Calculated properties

Compound  Space group  Method  Total magnetic moment per atom [μ_B/atom]
Li2AuGa2  R-3m  r2SCAN  0.00
BaIrIn2  Cmcm, no. 63  r²SCAN+rVV10  0.00
Li2SnSb  Fm-3m, no. 225  r2SCAN  0.00
TlMgCl3  Pnma, no. 62  r²SCAN+rVV10  0.00